{"compound": "SiH2CH3 adsorbed on Si-terminated NiSi2(111) precovered with 9.5 Cl per nm²", "system": "1.15 nm² of surface per periodic cell", "method": "optB88-vdW//rev-vdW-DF2", "remark": "the same calculation in rev-vdW-DF2 missed its lab check on clean surfaces; the surface itself rearranges; the layer rearranges into a higher form than its reference, and a lower one may exist", "E_f [CH4(g)/SiH4(g)/H2(g) reference] [eV]": 0.69, "adsorption energy penalty vs. the clean surface (positive = weaker binding) [eV]": 1.21}